low-cristobalite SiO2(101) (single-silanol coverage: 4.9 nm⁻²), band of the bend of OH bonded to Si (mixed with the Si-O stretch of OH bonded to Si; motion of the slab's own bonds; 4 modes per cell) at the reacting site after the step O-H* + SiMe3Cl → O-SiMe2Cl* + CH4, 1.6 nm² supercell; PBEsol (remark: such values missed their lab check in r2SCAN+rVV10; the product may have lower forms); ω_harm (intensity-weighted mean) 882 cm-1